Calculated properties

We ran HSE06 on a (101)-oriented tetragonal Ba2CoCu2O2S2 surface [I4/mmm] (top layer a half-occupied layer of O, then Ba, from the bulk band edges) and found that its valence band maximum below the vacuum level is 3.70 eV.
We ran r2SCAN on a (112)-oriented tetragonal intermetallic CrFe2Rh surface [I4/mmm] (top layer CrFe2Rh, then CrFe2Rh) and found that its work function φ is 4.73 eV.
When La migration by the interstitial mechanism in C (diamond-cubic, charge +3) is calculated with RPA+ on HSE06's orbitals (remark: In r2SCAN, with 2 unpaired electrons, a form that isn't compact lies up to 1.6 eV below the one that the barrier counts from; In earlier runs, with structures that HSE06 relaxed itself, its barrier was 2.80 eV, so r2SCAN's may not suit this or the later methods; HSE06's own value at that k-point differs by 0.40 eV from that with the cell's usual sampling, so the defect's levels disperse or its state differs), the ΔE_m for three-dimensional migration is 2.33 eV.
We ran r2SCAN with HSE06 band edges on a V(Ge) center in pyrite-type GeN2 [Pa-3] and found that its number of singly occupied orbitals in the -1 charge state is 3, its number of singly occupied orbitals in the -2 charge state is 2, its number of singly occupied orbitals in the -3 charge state is 1 and its number of singly occupied orbitals in the -4 charge state is 0.00.